Within DFT-PBEsol, the (101) surface of Mg5LaAg4 (space group P4/mmm, #123) (9.7 Å thick film) is found to have a computed energy band gap of 0.00 eV. A thin film exposing the (010) face of Au4CuGa (~11 Å thick ({001} of the parent tetragonal lattice), outermost Au replaced by Pt) was studied in HSEsol (remark: doubtful), where its WF equals 5.66 eV. NaMg2AlS4 (space group I-42m, #121) was studied in r2SCAN+D3(BJ), where its computed largest gap near EF equals 4.136 eV and its computed energy gap between occupied and unoccupied states equals 4.136 eV. Within DFT-HSE06, potassium tetrafluorozincate (K2ZnF4) (space group I4/mmm, #139) is found to have a formation energy per atom of -2.74 eV atom⁻¹. A Va_In^{0} center (next to 12 Cu and 4 In) in Cu8In3Sn (space group Cm, #8) (supercell of 36 atoms) was studied in DFT-PBEsol, where its average nearest-neighbor outward relaxation at the defect site equals -0.087 angstrom and its maximum host-atom displacement equals 0.838 angstrom. Within DFT (LDA), Sb substituting for Cu in LaCuO3 (space group R-3c) (1 in 8) (remark: doubtful: it includes the strain energy of another functional's geometry) is found to have an energy of substitution of -2.87 eV. Within DFT (LDA), a Va_C^{0} center (next to 4 Si) in MoSi2C3 (space group P6_3mc, #186) (supercell of 48 atoms) is found to have a DOS within ~0.4 eV of EF of 0.340 states/eV per atom. CdHg2Zn2Se5 (space group Imm2, #44) was studied in SG4 (remark: doubtful: it includes the strain energy of another functional's geometry), where its formation energy per atom equals -0.41 eV atom⁻¹. Within SCAN+rVV10, the (10-10) surface of Sc3Pt2 (space group P-3m1, #164) (15.7 Å thick film) is found to have a WF of 3.93 eV. A (10-10) film of CoSn (about 10 Å thick, with Si for the outermost Sn) was studied in DFT-PBEsol, where its WF equals 4.88 eV. Within DFT-HSE06, an Au_Pd center in Y3PdAg2 (space group P4/mmm, #123) (on 1 of 4 sublattice sites) (remark: doubtful: it includes the strain energy of another functional's geometry) is found to have an energy of substitution of 0.19 eV. A Va_Pt^{0} center (site 2 of 4) in Y2TaPt9 (space group P4/mmm, #123) (24 atoms per supercell, pure elements as reference) was studied in DFT-r2SCAN, where its defect formation enthalpy ΔHf equals 1.47 eV. Within PET-OMat-S (machine-learned potential), a Br_I center in cesium magnesium iodide (CsMgI3) (space group P6_3/mmc, #194) (on 1 of 18 sublattice sites) is found to have an energy of substitution of -0.63 eV. Within rMS-RPBEl, the (11-20) surface of La2PdAgGe2 (space group P-6m2, #187) (11.0 Å thick film) is found to have a WF of 3.61 eV. A Va_Ge^{0} center (site 5 of 12) in SnGe6Si (space group Cm, #8) (supercell of 32 atoms) was studied in DFT-r2SCAN, where its DOS within ~0.4 eV of EF equals 0.127 states/eV per atom. The (010) surface of GeSiCSn (space group Pmm2, #25) (13.2 Å thick film) was studied in r2SCAN+D3(BJ), where its computed energy band gap equals 0.00 eV.